DFT results

According to transition-state theory on rev-vdW-DF2//r²SCAN+rVV10, HfCl4 adsorbed on a full inhibitor layer of 1,3-dimethylimidazol-2-ylidene (bound by IMe → C5H7N2* + ½ H2; 3.8 per nm²) on bare Ru(0001) surface (1.57 nm² supercell) (remark: not checked against measurements; with estimated vibrations) has a log10 of the rate coefficient for molecular desorption in s⁻¹ at 150 °C of 12.3.
At the r²SCAN on r²SCAN+rVV10 geometries level, a C atom (in C5O5W; bonded to O and W; one of 5 alike) of reacted W(CO)6 (split into C5O5W (on Mo and O) and CO (on Mo)) on Mo(110) with one threefold-site O atom per two top-layer Mo atoms (2×1 periodicity) (adsorbed at an areal density of 0.89/nm²) (remark: other products may be lower) shows a Bader atomic charge q(C) in the electronic ground state of 0.93 e, a C Bader charge (core-hole state, incl. hole charge) of 0.28 e, a change in adsorbate Bader electron population from the ground state to the core-hole state (overestimates electron transfer) of 0.86 and a full span of initial-state C 1s XPS shifts within the set of like atoms (highest − lowest) of 0.56 eV.